Simulation summary

We ran DFT-PBEsol on magnesium actinium oxide (MgAc$_{2}$O$_{4}$) in I4/mmm, no. 139 and found that its average volume per atom is 14.4 A^3/atom.

We ran HSE06+D3 on C$_{6}$H$_{6}$IP in P2$_{1}$/m, no. 11 and found that its average volume per atom is 14.0 A^3/atom.